{"compound": "Ag₃LiI₄", "space_group": "I4̄2m", "system": "neutral vacant Ag site (site 2 of 2), supercell size: 32 atoms, reference: pure elements", "method": "r2SCAN+D3(BJ)-ATM+SOC", "remark": "doubtful: it includes the strain energy of another functional's geometry", "ΔEf [eV]": 0.8}
{"compound": "Pd₃MoHf₄(110) surface", "space_group": "P4/mmm", "system": "4.6-Å-thick slab", "method": "HSE12s", "near-Fermi-level density of states (DOS, window half-width ≈ 0.2 eV) [states/eV per atom]": 0.716}
{"compound": "La2Rh2Bi", "space_group": "P4/mbm", "system": "(100) surface, 11.5 Å film", "method": "r2SCAN", "work function Φ [eV]": 2.7}
{"compound": "Ti₅ZrC₆", "space_group": "P3̄m1", "system": "neutral vacant Ti site (site 2 of 3), supercell size: 48 atoms, reference: pure elements", "method": "PET-OMAD-S (machine-learned potential)", "remark": "doubtful: the cell's symmetry or starting geometry may have kept it from a lower structure", "ΔEf [eV]": 9.2}
{"compound": "InBN₂", "space_group": "I4̄2d", "method": "SevenNet-0+D3(BJ) (machine-learned potential)", "ΔHf [eV per atom]": -0.4}
{"compound": "Bi₅Au₃Sb(101̄0) surface", "space_group": "P31m", "system": "5.9-Å-thick slab", "method": "vdW-DF-cx", "near-Fermi-level density of states (DOS, window half-width ≈ 0.2 eV) [states/eV per atom]": 0.488}
{"compound": "Zn₂Cd₃S₃Se₂(100) surface", "space_group": "Imm2", "system": "8.1-Å-thick slab", "method": "HISS", "valence band maximum below the vacuum level [eV]": 6.6}
{"compound": "MoZr₂B₆(101̄0) surface", "space_group": "P6/mmm", "system": "18.6-Å-thick slab", "method": "r2SCAN", "average nearest-neighbor distance [Å]": 1.996, "slab thickness between the outermost nuclei [Å]": 17.16, "minimum nearest-neighbour distance [Å]": 1.664}